Simulation summary

Q: What does r2SCAN give for an O atom (bonded to 3 In; 3.09 Å from the defect) at interstitial H (charge -1; as a hydroxyl; nearest metals In at 2.8 Å, In at 2.8 Å, In at 2.9 Å, In at 3.0 Å and In at 3.1 Å) in non-crystalline In–Ga–Zn oxide with [In]:[Ga]:[Zn] = 2:1:1 (remark: not checked against measurements; a learned potential made the glass; it may ionize in a larger cell; metals trap two of the electrons, and in HSE06 such forms are almost never as stable as charge +1; includes a lasting rearrangement of the glass; without the cell's charged background, about 0.2 eV higher per unit of positive charge; with the core hole its sign may differ)?
A: The initial-state contribution to the O 1s binding energy shift from the average over O atoms in the defect-free film is -0.22 eV and the O 1s BE shift (initial state only, same atom, defective minus pristine) is -0.12 eV.

Task: estimate the r2SCAN result for an O atom (bonded to 1 In and 2 Ga; 3.47 Å from the defect) at interstitial H (charge -1; as a hydroxyl; nearest metals Ga at 2.4 Å, Ga at 2.4 Å, In at 2.5 Å, In at 2.6 Å and Ga at 3.0 Å) in a-In-Ga-O (cation ratio In:Ga = 1:5) (remark: not checked against measurements; a learned potential made the glass; metals trap two of the electrons, and in HSE06 such forms are almost never as stable as charge +1; without the cell's charged background, about 0.2 eV higher per unit of positive charge; with the core hole its sign may differ).
Answer: initial-state contribution to the O 1s binding energy shift from the average over O atoms in the defect-free film -0.31 eV and O 1s BE shift (initial state only, same atom, defective minus pristine) -0.16 eV

Q: What does r2SCAN give for an O atom (bonded to 4 In; 3.95 Å from the defect) at interstitial H (charge +1; as a hydroxyl; nearest metals Zn at 2.4 Å, In at 2.6 Å, Ga at 2.7 Å, In at 3.1 Å and In at 3.1 Å) in amorphous In-Ga-Zn oxide (In:Ga:Zn = 3:1:1) (remark: not checked against measurements; a learned potential made the glass; without the cell's charged background, about 0.2 eV higher per unit of positive charge; with the core hole its sign may differ)?
A: The initial-state contribution to the O 1s binding energy shift from the average over O atoms in the defect-free film is 0.15 eV and the O 1s BE shift (initial state only, same atom, defective minus pristine) is 0.31 eV.

Q: What does r2SCAN give for an O atom (bonded to 3 In; to 4 In without the defect; 2.37 Å from the defect) at an O vacancy holding one H (charge +1; as H on metal; the missing O was bonded to 2 In and 1 Zn; nearest metals In at 1.9 Å, Zn at 2.3 Å, In at 2.6 Å, Ga at 2.9 Å and Ga at 3.3 Å) in non-crystalline In–Ga–Zn oxide with [In]:[Ga]:[Zn] = 3:2:1 (remark: not checked against measurements; a learned potential made the glass; includes a lasting rearrangement of the glass; without the cell's charged background, about 0.2 eV higher per unit of positive charge; with the core hole its sign may differ)?
A: The initial-state contribution to the O 1s binding energy shift from the average over O atoms in the defect-free film is 0.75 eV and the O 1s BE shift (initial state only, same atom, defective minus pristine) is 0.23 eV.